Simulation summary

Q: What does ωB97X-D3(BJ) give for gaseous ZrCl3(OAc)⁻ (doublet, anion of: (acetato)trichlorozirconium)?
A: The smallest angle between Zr–Cl and Zr–O bonds at the same Zr atom is 86 degrees, the widest Cl–Zr–O angle is 143 degrees and the O–Zr–O interatomic angle is 58 degrees.